We ran PET-OMat-S (machine-learned potential) on C₄H₁₄F₂CoN₂O₆ in P2₁/c, No. 14 and found that its atomic volume is 9.2 Å^3/atom.
We ran HSE06 on Mg1 Pb5 Se2 Te4 in P3m1, No. 156 and found that its atomic volume is 38.9 Å^3/atom.